First-principles data

When InSb(110) with an AgInTe₂(110) overlayer is calculated with r²SCAN+rVV10, the separation work is 0.91 J/m2, the min. cross-interface atomic distance is 2.70 Å and the dipole-induced energy shift at the interface is 0.26 eV.
We ran r²SCAN+rVV10 on BaNb₇O₉(001) with an AuSn(101̄1) overlayer and found that its separation work is 1.04 J/m2, its smallest cross-interface atomic separation is 2.36 Å and its work function of the film minus that of the substrate is 3.41 eV.